Simulation summary

1. HfSi4Ge2C7 in Cm: GFN1-xTB (tight binding) (remark: doubtful: it includes the strain energy of another functional's geometry) ΔE_mix vs. Imm2 HfSi6C7 and Imm2 HfGe6C7 -120.5 meV/atom